Computed values

According to DFT-r2SCAN, monoclinic LiSi6N4 (No. 9) has a Raman scattering efficiency of the strongest peak above 50 cm⁻¹ of 87.4 10⁻⁹ per cm and steradian, a combined scattering efficiency of all Raman peaks above 50 cm⁻¹ (longitudinal optical phonons omitted) of 1098.4 10⁻⁹ per cm and steradian, an area of the dominant Raman line normalised to that of the whole spectrum of 8 % and a frequency of the highest optical mode at q = 0 neglecting LO–TO splitting of 1208 cm-1.